{"compound": "LiPb2YSe4", "space_group": "P2/m", "method": "r2SCAN+rVV10 shifted to the HSE06 gap", "refractive index extrapolated to infinite wavelength": 3.01, "high-frequency dielectric constant ε_∞": 9.04, "RI at 589 nm": 3.40, "birefringence in the long-wavelength limit": 0.145, "birefringence Δn at 589 nm": 0.219, "direct absorption edge (α = 1 μm⁻¹) [eV]": 2.37}
{"compound": "LaNiZnSn₂", "space_group": "P4/nmm, #129", "method": "DFT (r2SCAN)", "electron occupation of the 5d subshell per lanthanum atom": 2.3, "centroid of the occupied La 5d PDOS (E_F = 0) [eV]": -2.50, "electron occupation of the 4f subshell per lanthanum atom": 0.2, "centroid of the occupied La 4f PDOS (E_F = 0) [eV]": -1.53, "electron occupation of the 3d subshell per nickel atom": 8.9, "centroid of the occupied Ni 3d PDOS (E_F = 0) [eV]": -1.91}
{"compound": "C8H12CuN4O6V2", "space_group": "P21/c", "method": "r2SCAN+rVV10", "hole DOS effective mass [m0]": 10, "VB effective density of states at 300 K [cm⁻³]": 8e+20, "energy offset ΔE to the next same-spin valence band [eV]": 0.00, "energy offset to the valence-band maximum of the other spin channel [eV]": 0.12}
{"compound": "Ta₄MnSi", "space_group": "P4/mcc, #124", "method": "DFT (r2SCAN)", "enthalpy of formation [eV atom⁻¹]": -0.27}
{"compound": "CsRbAu4P2", "space_group": "I-4m2", "method": "r2SCAN+rVV10", "energy separation between the two highest valence bands [eV]": 0.00}
{"compound": "CrW₂O₆", "space_group": "P3, #143", "method": "r2SCAN+U", "enthalpy of formation [eV atom⁻¹]": -2.13}
{"compound": "Cs₄IrO₄", "space_group": "C2/m, #12", "method": "DFT (r2SCAN)", "AFM ordering temperature (T_N) [K]": 11, "magnetic ordering temperature in the mean-field approximation [K]": 17, "paramagnetic Curie temperature θ_p [K]": -21, "magnon energy bandwidth [meV]": 3.7, "highest magnon speed [km s⁻¹]": 2.4, "lowest magnon velocity [km s⁻¹]": 0.90}
{"compound": "Sr₂CaAsN", "space_group": "Imma, #74", "method": "hybrid DFT (HSE06)", "computed VBM–CBM gap [eV]": 1.11}
{"compound": "Sr₄ScTi₃O₁₂", "space_group": "Im-3m, #229", "method": "DFT (r2SCAN)", "stiffness matrix element C11 [GPa]": 331, "stiffness matrix element C12 [GPa]": 93.6, "stiffness matrix element C44 [GPa]": 97.8}
{"compound": "Ba₈Sn₂Ge", "space_group": "C2/m, #12", "method": "DFT (r2SCAN)", "μ_Ge [Bohr magnetons]": -0.08}
{"compound": "C₂H₁₀Cr₂N₂O₇", "space_group": "C2/c, #15", "method": "r2SCAN+U+rVV10", "shortest N–H distance [angstrom]": 1.03, "shortest H–C distance [angstrom]": 1.09, "shortest Cr–O distance [angstrom]": 1.61}
{"compound": "RbTlHgTe₂", "space_group": "P2/c, #13", "method": "r2SCAN+rVV10", "average partial charge on rubidium by Bader partitioning [e]": 0.81, "average partial charge on thallium by Bader partitioning [e]": 0.35, "average partial charge on mercury by Bader partitioning [e]": 0.09, "average partial charge on tellurium by Bader partitioning [e]": -0.62}
{"compound": "Ca3NiCu8", "space_group": "R-3m", "method": "DFT (r2SCAN)", "DOS(E_F) [per eV per atom]": 0.46}
{"compound": "Na₃PaV₂Te₆", "space_group": "C2/m, #12", "method": "r2SCAN+rVV10 shifted to the HSE06 gap", "refractive index along c* at a wavelength of 589 nm": 2.83, "RI at 589 nm (along a)": 3.65, "refractive index n along [010] at λ = 589 nm": 3.66}
{"compound": "La3Ni4Ge2Si2", "space_group": "Immm", "method": "DFT (r2SCAN)", "average partial charge on lanthanum by Bader partitioning [e]": 1.52, "average partial charge on nickel by Bader partitioning [e]": -0.57, "average partial charge on germanium by Bader partitioning [e]": -0.91, "average partial charge on silicon by Bader partitioning [e]": -0.23}
{"compound": "Na₂CuMgCl₅", "space_group": "Cmc2₁, #36", "method": "r2SCAN shifted to the HSE06 gap", "RI at 589 nm (along a)": 1.72, "refractive index n along [010] at λ = 589 nm": 1.72, "c-axis refractive index at 589 nm": 1.71}